r²SCAN+rVV10 gives a free-standing (100) film of 5 cation layers cut from α-PbO2-type (Pbcn) GeO2 (indexed on a 4.3 × 5.3 × 4.8 Å cell, bare) (remark: not checked against measurements) a surface stress σs parallel to the 4.77 Å side of the cell (+ tensile, − compressive) of -4.26 N/m, a surface stress component perpendicular to the 4.77 Å axis (positive in tension) of -1.64 N/m and an absolute shear surface stress along the 4.77 Å lattice vector of 0.00 N/m.